Calculated properties

Within rev-vdW-DF2, Ti(CH3CH(CH3)O)2 adsorbed on Si/Ti-terminated C54-TiSi2(131) (axes a < b < c) is found to have a shortest bond from adsorbate Ti to surface Si of 2.52 Å, a shortest bond from adsorbate Ti to surface Ti of 2.87 Å, a shortest bond from adsorbate O to surface Ti of 2.02 Å, a C-C bond length within the adsorbate of 1.52 Å, a longest Ti-O bond length within the adsorbate of 1.99 Å and a C-O bond length within the adsorbate of 1.45 Å.